DFT results

r²SCAN run on Pb3SnTe4 [Cmmm], neutral vacancy on the lead sublattice (VPb) (site 2 of 2), simulation box of 32 atoms finished: mean outward shift of the defect site's first shell of neighbours = 0.099 Å, largest shift of a host atom = 0.196 Å